A neutral S vacancy (site 1 of 3) in Cd4HgS3Te2 (space group Cm) (30-atom cell, from the pure elements) was studied in r2SCAN+SOC (remark: doubtful: it includes the strain energy of another functional's geometry), where its ΔEf equals 3.05 eV.